Calculated properties

Compound & Symmetry & Functional & Electron effective mass [electron masses] \\
\hline
orthorhombic ordered GaP$_{0.2}$As$_{0.6}$Sb$_{0.2}$ & Imm2, orthorhombic & r²SCAN & 0.06 \\
tetragonal AlCd$_{2}$LiS$_{4}$ & I$\bar{4}$2m, tetragonal & GGA-PBEsol & 0.23 \\